First-principles data

compound  symmetry  system  method  remark  result
LaKSiSe4  P21  In incorporated on the Si sublattice, 1 of 4 replaced  r2SCAN+rVV10  doubtful: it includes the strain energy of another functional's geometry  substitutional energy 1.36 eV
3R-copper indium oxide  -  Na incorporated on the Cu sublattice, 1 of 13 replaced  GGA-PBEsol  -  computed widest gap in the density of states around E_F 0.405 eV; computed energy separation between the highest filled and lowest empty states 0.405 eV
BiCs3Te3  R3m  -  WC  -  hole eff. mass (directional harmonic avg.) 1.399 m_e
GaInPt4Y2  P-3m1  Zn incorporated on the Pt sublattice (next to 3 Ga, 4 Pt and 4 Y), with 25% zinc  DFT-LDA  -  D(E) averaged from about 0.4 eV below to about 0.4 eV above E_F 0.424 states/eV per atom
Ga6N2As3Sb  Pmm2  -  PET-OMat-S (machine-learned potential)  -  ΔH_f -0.14 eV atom⁻¹
CrRh2  Cmcm  -  MACE-MPA-0 (machine-learned potential)  -  ΔH_f -0.08 eV atom⁻¹
W2Ta3C5(001) slab  Immm  15.5 Å thick film  BEEF-vdW  doubtful: it includes the strain energy of another functional's geometry  surface energy per unit area 2.52 J m-2
CuPt7  Fm-3m  Pd incorporated on the Pt sublattice (next to 12 Pt), 1 of 28 replaced  GGA-PBEsol  -  substitutional energy 0.01 eV
ScBaNaSi2O7  P21/m  H incorporated on the O sublattice (site 1 of 5), 1 of 14 replaced  r2SCAN+D3(BJ)-ATM  -  total spin moment per cell 1 Bohr magnetons; maximum atom-resolved spin moment 0.101 Bohr magnetons
IrLaAs2  R-3m  -  HSE  -  computed band gap 0.00 eV
Cd3In2O6  R3m  P substituting for O (site 3 of 6), 5.56% P  B3LYP  -  computed widest gap in the density of states around E_F 1.179 eV; computed energy separation between the highest filled and lowest empty states 1.179 eV; total spin moment per cell 1 Bohr magnetons; maximum atom-resolved spin moment 0.419 Bohr magnetons
Pt4RuW5  P4/mmm  -  GGA-PBEsol  -  computed band gap 0.00 eV
InTlK4Cl6  C2/m  -  r²SCAN  -  arithmetic mean of the Voigt and Reuss shear moduli 8.65 GPa; E_VRH 22.68 GPa; energy relative to the composition-weighted average of K2TlCl3 and K2InCl3 in their Immm forms -0.015 meV/atom; ν_H 0.311; aggregate compressional wave velocity V_P 3.244 km s⁻¹; transverse acoustic velocity v_T in polycrystalline form 1.699 km s⁻¹
Zn3BeS4(100) slab  I-42m  5.2 Å thick film  r²SCAN  -  surface energy per unit area 1.45 J m-2
IrSc2Mg(110) slab  Fm-3m  11.7 Å thick film  PBEsol+SOC  -  D(E) averaged from about 0.2 eV below to about 0.2 eV above E_F 0.954 states/eV per atom
AlCa2Sr(110) slab  P4mm  10.9 Å thick film  rMS-RPBEl  -  work function 2.56 eV